First-principles data

crystal & system & method & remark & log10 of the net rate per site in s⁻¹, ignoring competing reactions (150 °C) & log10 of the net rate per site in s⁻¹, ignoring competing reactions (250 °C) & log10 of the net rate per site in s⁻¹, ignoring competing reactions (350 °C) \\
\hline
non-crystalline SiO2 with 4.1 surface OH groups per square nanometer & reaction Ru(tmm)(CO)3 → Ru(tmm)(CO)2* + CO (Ru(tmm)(CO)3 = tricarbonyl(trimethylenemethane)ruthenium) at a full inhibitor layer of pivalic acid (bound by tBuCOOH + OH* → C5H9O2* + H2O; 2.8 per nm²), less one molecule per cell,, at a gas pressure of 10 Pa, in a 1.45 nm² simulation cell & transition-state theory on HSE06-D3(BJ)//r2SCAN+rVV10 & not checked against measurements; one patch of a glass that a learned potential made; the slab has a lower form; with estimated vibrations & -16.4 & -13.6 & -11.6 \\
TiN(100) (clean surface) & reaction [C2H3O2]* + Mo(C6H6)2 → [C2H3O2]Mo(C6H6)* + C6H6 at a full inhibitor layer of acetic acid (bound by AcOH → C2H3O2* + ½ H2; 5.6 per nm²), at a gas pressure of 10 Pa, in a 1.78 nm² simulation cell & transition-state theory on optB88-vdW//r2SCAN+rVV10 & not checked against measurements; a structure isn't fully relaxed; from a constrained structure, not a true saddle; with estimated vibrations & -35.3 & -28.5 & -23.9 \\